DFT results

| Compound | Space group | System | Functional | Remark | Segregation energy at the site closest to the fault plane (negative = bound) [eV] |
|---|---|---|---|---|---|
| Ir | Fm-3m | Pd on Ir's site at the top of the slip by 1/6[11-2] on (111) | PBEsol on r2SCAN geometries | not checked against measurements | -0.204 |
| Ge | P63/mmc | Tl on Ge's site at the I3 (T2) stacking fault on (0001), charge -1 | HSE06 on r2SCAN geometries (VASP) | not checked against measurements | -0.005 |